Simulation summary

## [Fe(C₃H₄N₂)₂(H₂O)₄]2+ cation in aqueous media, octahedral, quintet, ligand bound by 2 ring N, protonated at ring N ×2; ligand, in any protonation state: imidazole
ωB97M-V/SMD//B3LYP-D4 with no outer waters results
IAO charge on Fe: 1.41 e
mean intrinsic atomic orbital charge per imidazole ligand: 0.13 e
average intrinsic atomic orbital (IAO) charge per coordinated water molecule: 0.08 e
max q_IAO(H): 0.431 e
spin density condensed to the iron atom: 3.78